Computed values

Within r²SCAN+rVV10, an unsupported 2-cation-layer HfO2 (-111) slab cleaved from the monoclinic P21/c phase (44 Å² surface cell, 4 × (one O swapped for 2 F) on each of the top and bottom faces) (remark: not checked against measurements; it may have no barrier to the lower form; only metastable; the k-mesh can miss a band edge) is found to have a VBM depth below the mean vacuum level of the two faces of 10.06 eV, an E_vac − E_CBM averaged over both faces of 4.58 eV and a calculated band gap (counting any surface states) of 5.48 eV.